When VTaB3 (space group No. 63) is calculated with DFT (r2SCAN), the density is 9.52 g/cm³, the energy above competing phases is 59 meV/atom, the cohesive energy is 7.01 eV/atom and the states at Fermi level is 0.38 per eV per atom.